First-principles data

HSE run on In₃AsSe₃ (Pmm2, no. 25) finished: calculated band gap = 1.01 eV
evGW0 run on CdSc₄HfAs₆O₂₄ (C2, no. 5) finished: calculated band gap = 6.15 eV